First-principles data

Crystal & Symmetry & Method & Unit-cell parameter a [angstrom] & c [angstrom] & Crystallographic density D$_{x}$ [g/cm³] & Mean nearest-neighbour (NN) spacing [angstrom] \\
\hline
CoPd$_{2}$Ni$_{4}$ & R3m & PBEsol & 2.574 & 43.12 & 10.20 & 2.491 \\